Calculated properties

With r2SCAN+U, we obtain for Fe3Sr3SbSi2O14 (P321, No. 150) a square root of the per-axis mean-square displacement (MSD) of Sr at 298 K of 0.095 Å, a square root of the per-axis mean-square displacement (MSD) of Fe at 298 K of 0.085 Å, a square root of the per-axis mean-square displacement (MSD) of Sb at 298 K of 0.077 Å, a square root of the per-axis mean-square displacement (MSD) of Si at 298 K of 0.082 Å and a square root of the per-axis mean-square displacement (MSD) of O at 298 K of 0.113 Å.
With DFT-r2SCAN, we obtain for wurtzite BeS (P63mc) (remark: signs depend on the cell's orientation) a piezo coefficient d15 of 1.5 pC/N, a piezo coefficient d31 of 0.6 pC/N and a piezo coefficient d33 of -1.6 pC/N.
Calculations on BaSbSe2F (P-1, No. 2) with HSE06 + spin-orbit coupling yield a ni(900 K) of 4.7e+15 cm^-3.
With DFT-r2SCAN, we obtain for Er3CuGeS7 (P63) a square root of the per-axis mean-square displacement (MSD) of Er at 0 K of 0.036 Å, a square root of the per-axis mean-square displacement (MSD) of Cu at 0 K of 0.050 Å, a square root of the per-axis mean-square displacement (MSD) of Ge at 0 K of 0.039 Å and a square root of the per-axis mean-square displacement (MSD) of S at 0 K of 0.050 Å.